First-principles data

compound  symmetry  theory  bulk modulus [GPa]
AgBi5S8  F-43m  r²SCAN+rVV10  58
Mo$_4$(P$_4$O$_{13}$)(PO$_4$)(P$_2$O$_7$)  P$\bar{1}$, No. 2  r²SCAN+U  90
Nb$_2$BeSi  P2$_1$/m, No. 11  r²SCAN  195
IrCuGa2  Cmme  r²SCAN  187